Formula & Symmetry & System & Functional & Remark & Result \\
\hline
MgCu$_{2}$SiS$_{2}$Se$_{2}$ & C2 & N$_{\mathrm{S}}$, 1 of 8 replaced & r2SCAN+D3(BJ) & doubtful & net spin moment of the cell 0.056 μB; largest spin moment on one atom 0.026 μB \\
ZnV$_{2}$O$_{6}$ & Amm2 & neutral Zn$_{\mathrm{i}}$, 36-site supercell & PBEsol & doubtful & net spin moment of the cell 1.987 μB \\